DFT results

Cs<sub>2</sub>TlSb in Imm2, orthorhombic, (100) slab, 13.8 Å film; r2SCAN meta-GGA; mean NN distance 3.357 angstrom; film thickness (nucleus to nucleus) 15.16 angstrom; shortest interatomic distance d<sub>min</sub> 2.803 angstrom